DFT results

At the r2SCAN+rVV10 level, OsSrO5 (P2_1/c) shows a heat of formation of -1.69 eV per atom. According to r²SCAN, sudburyite (PdSb) has a heat of formation of -0.43 eV per atom. According to r²SCAN, Cs2Ba2Te3 (I213) has a heat of formation of -1.67 eV per atom. According to r2SCAN+rVV10, Ni3Th3Sb4 (I-43d) has a heat of formation of -1.01 eV per atom. At the r²SCAN level, Al2Ni2Si (P3m1) shows a heat of formation of -0.60 eV per atom. According to r2SCAN+rVV10, In2ZrBr6 (P4/mnc) has a heat of formation of -1.24 eV per atom. According to r2SCAN+rVV10, SrCsBr3 (Pnma) has a heat of formation of -2.28 eV per atom. According to r2SCAN+rVV10, CdHg2Cl6 (P-31m) has a heat of formation of -1.02 eV per atom. At the r2SCAN+rVV10 level, VMo4B2As (I4/mcm) shows a heat of formation of -0.47 eV per atom. According to PBE, ZnCu3Te4 (P-3m1) has a heat of formation of -0.11 eV per atom. According to r²SCAN, half-Heusler ScPtSb (F-43m) has a heat of formation of -1.31 eV per atom. At the r2SCAN+rVV10 level, AuRaAs (P-6m2) shows a heat of formation of -0.97 eV per atom. At the r2SCAN+D4 level, FeOCl-type ZrNBr shows a heat of formation of -1.92 eV per atom. At the r²SCAN level, LaNaGe (Pnma) shows a heat of formation of -0.58 eV per atom. According to r2SCAN+rVV10, IrCoNa2S4 (P2/m) has a heat of formation of -0.84 eV per atom. At the r²SCAN level, CsLi3Pt6 (P-31m) shows a heat of formation of -0.53 eV per atom. At the r2SCAN+rVV10 level, Ca3PF3 (Pm-3m) shows a heat of formation of -2.88 eV per atom. According to r²SCAN, MgPbTeO6 (P312) has a heat of formation of -1.49 eV per atom. At the r²SCAN level, Si4BC4P (R3m) shows a heat of formation of -0.28 eV per atom. At the r2SCAN+rVV10 level, HgPbCl6 (C2) shows a heat of formation of -0.86 eV per atom. In experiments on LaPt (Cmcm), the formation enthalpy is -199 kJ/mol, or -1.03 eV/atom (298 K, high temperature calorimetry). At the r2SCAN+rVV10 level, LaPt (Cmcm) shows a heat of formation of -1.24 eV per atom. According to r²SCAN, CuTlF3 (I4/mcm) has a heat of formation of -1.91 eV per atom. According to r2SCAN+rVV10, In2CuLiSe4 (I-4) has a heat of formation of -0.78 eV per atom. At the r2SCAN+rVV10 level, BaGe2 (P6/mmm) shows a heat of formation of -0.56 eV per atom.